[HSE06] EuMn2Bi2 (#164) (remark: not the ground state): transverse speed of sound in a polycrystal = 1.764 km/s, elastic Debye temperature = 185.7 K
[LDA (VWN)] Co2PdAl3 (P-3m1): magnetic moment = 0.12 μB/atom